First-principles data

Within r²SCAN, Sr₂HgAs₂ (Ibam, No. 72) is found to have a net magnetic moment μ of 0.00 μ_B/atom.

SbAsO₃ (F-43m, No. 216) was studied in GGA-PBE, where its net magnetic moment μ equals 0.00 μ_B/atom.

MnOs(CN)₂ (R-3m, No. 166) was studied in r²SCAN, where its net magnetic moment μ equals 0.00 μ_B/atom.

Within r2SCAN+rVV10, FeSbS₃ (Pm, No. 6) is found to have a net magnetic moment μ of 0.00 μ_B/atom.

Within GGA-PBE, IrGa₂ (Cmcm, No. 63) is found to have a net magnetic moment μ of 0.00 μ_B/atom.

Ra₂NiPoO₆ (Fm-3m, No. 225) was studied in r2SCAN+U, where its net magnetic moment μ equals 0.00 μ_B/atom.

Within r²SCAN, NaAuS (Fddd) is found to have a net magnetic moment μ of 0.00 μ_B/atom.

Within r²SCAN, SrNi2P4 (Fddd) is found to have a net magnetic moment μ of 0.00 μ_B/atom.

Ba₅O(O₂)₄ (I4mm, No. 107) was studied in r²SCAN, where its net magnetic moment μ equals 0.00 μ_B/atom.

Within r²SCAN, EuAcO3 (Pnma) is found to have a net magnetic moment μ of 1.20 μ_B/atom.

Within r²SCAN, MnVTe₂ (P-3m1, No. 164) is found to have a net magnetic moment μ of 0.00 μ_B/atom.

Cu2Ni3O8 (R-3m) was studied in r2SCAN+U (remark: the magnetic order is undecided), where its net magnetic moment μ equals 0.09 μ_B/atom.

Within r²SCAN, YNiPtSi2 (P4/nmm) is found to have a net magnetic moment μ of 0.00 μ_B/atom.

Within r2SCAN+U, KCoMn₂O₆ (Cmcm, No. 63) (remark: the magnetic order is undecided) is found to have a net magnetic moment μ of 0.60 μ_B/atom.

Within r²SCAN, Sm₂AgIn₃ (P3m1, No. 156) (remark: 4f moments left out) is found to have a net magnetic moment μ of 0.00 μ_B/atom.

Within r²SCAN, CoFe₃O₆ (R-3, No. 148) is found to have a net magnetic moment μ of 0.00 μ_B/atom.

CsKSn₂O₃ (R-3m, No. 166) was studied in GGA-PBE, where its net magnetic moment μ equals 0.00 μ_B/atom.

Within r2SCAN+D4, AgS (C2/m) is found to have a net magnetic moment μ of 0.00 μ_B/atom.

Pr₈Mn₇GeO₂₄ (P-1, No. 2) was studied in r2SCAN+U (remark: 4f moments left out), where its net magnetic moment μ equals 0.72 μ_B/atom.

Within HSE, K3LiAg2As2 (C2/m) is found to have a net magnetic moment μ of 0.00 μ_B/atom.

Ba₃Lu₂O₆ (R-3c, No. 167) was studied in GGA-PBEsol, where its net magnetic moment μ equals 0.00 μ_B/atom.

Within r²SCAN, Li₄SeS₂ (P4mm, No. 99) is found to have a net magnetic moment μ of 0.00 μ_B/atom.

BaMnRuSb₂ (P4/nmm, No. 129) was studied in r²SCAN, where its net magnetic moment μ equals 0.00 μ_B/atom.

CuCdPS₄ (I-4, No. 82) was studied in r²SCAN, where its net magnetic moment μ equals 0.00 μ_B/atom.